With HSE06 ΔSCF on r²SCAN geometries, we obtain for an O atom (neighbours Ga at 1.85 Å (which has 4 O), Zn at 2.07 Å (5 O), In at 2.09 Å (5 O); 2.43 Å from the defect) at an O vacancy (charge +2; the missing O was bonded to 1 In and 2 Ga; nearest metals Ga at 2.4 Å, In at 2.5 Å, Ga at 2.5 Å, Zn at 2.9 Å and Zn at 3.3 Å) in amorphous indium gallium zinc oxide with an atomic ratio of In:Ga:Zn = 1:3:2 (remark: not checked against measurements; a learned potential made the glass; without the cell's charged background, about 0.2 eV higher per unit of positive charge) an O 1s core-level binding energy shift relative to the O average in the defect-free film of -0.05 eV.